DFT results

When H2O adsorbed on the (321) face of molybdenum with an existing adlayer of 1.8 acac/nm² (1.67 nm² cell, acac: acetylacetonate) is calculated with rev-vdW-DF2 (remark: this method missed its lab check on clean surfaces; the layer has a lower arrangement that the search missed; the clean surface's cell may differ in width), the adsorption energy difference from the bare surface (positive if weaker) is 0.02 eV.
When N2O adsorbed on Ru(0001) precovered with 5.9 Cl per nm² (1.02 nm² cell) is calculated with rev-vdW-DF2 (remark: this method missed its lab check on clean surfaces; an adsorbed state may be short-lived), the adsorption energy difference from the bare surface (positive if weaker) is 0.54 eV.
We ran optB88-vdW//rev-vdW-DF2 on Al adatom on Rh(111) precovered with 11.4 Al atoms per nm² (A = 1.57 nm²) (remark: the same calculation in rev-vdW-DF2 missed its lab check on clean surfaces; the surface itself rearranges; the layer has a lower arrangement that the search missed; the search may have missed a lower arrangement of the layer; the clean surface's cell may differ in width) and found that its adsorption energy difference from the bare surface (positive if weaker) is 0.39 eV.